Calculated properties

niobium indium carbide (Nb$_2$InC) in R3m, #160 | BEEF-vdW | density of states within about 0.2 eV of the Fermi level: 0.439 states/eV per atom | mean Fermi velocity: 4.301 10⁵ m/s
potassium scandium bismuth oxide (KSc$_2$BiO$_6$) in R3, #146, at a pressure of 8 GPa | GGA-PBEsol (remark: without LO-TO splitting) | highest zone-center phonon frequency: 714 cm-1
strontium copper indium germanide (SrCuIn$_2$Ge) in I4mm, #107 | GGA-PBEsol | calculated band gap: 0.00 eV
YLuNb2O8 in Cm | GGA-PBEsol | mean electron effective mass: 1.18 m_e
Fr$_2$MnI$_2$Cl$_4$ in I4/mmm, #139 | PBEsol+SOC | net magnetic moment: 0.34 μB/atom
MgBePb2As4 in I-4 | PET-OMAD-S (machine-learned potential) (remark: without LO-TO splitting) | highest zone-center phonon frequency: 510 cm-1
hafnium zirconium molybdenum nitride (Hf$_2$ZrMoN$_4$) in Pmmm, #47 | GGA-PBEsol | density of states within about 0.2 eV of the Fermi level: 0.407 states/eV per atom | shear modulus (Hill average): 124.2 GPa | Young's modulus (Hill average): 326.5 GPa | Poisson's ratio (Hill average): 0.314 | longitudinal speed of sound in a polycrystal: 6.394 km/s | transverse speed of sound in a polycrystal: 3.330 km/s
Hg$_4$Zn$_3$Se$_2$Te$_5$ in R3m, #160, (11$\bar{2}$0) biaxial strain, ε$_∥$ = +2.4%, ε$_⊥$ = 0 | Stillinger-Weber (force field) | energy relative to the unstrained cell: 11.83 meV/atom | mean in-plane stress, positive in tension: 2.582 GPa
potassium hafnium hydride (K$_2$HfH$_6$) in P$\bar{6}$2m, #189, (0001) biaxial strain, ε$_∥$ = +1.5%, ε$_⊥$ = 0 | r2SCAN meta-GGA | mean distance to the nearest neighbour: 2.153 Å | shortest distance from K to its first shell of neighbours: 2.690 Å | longest distance from K to its first shell of neighbours: 2.764 Å
intermetallic Zr$_2$AuZn in Pmm2, #25 | PET-OMat-S (machine-learned potential) | volume: 19.2 Å³/atom
BTe in P$\bar{3}$m1, #164 | HSE06+D3 | volume: 21.2 Å³/atom
chalcopyrite CdSnP$_2$, under +4.5% shear between [001] and [100] | r2SCAN meta-GGA (remark: without LO-TO splitting) | highest zone-center phonon frequency: 346 cm-1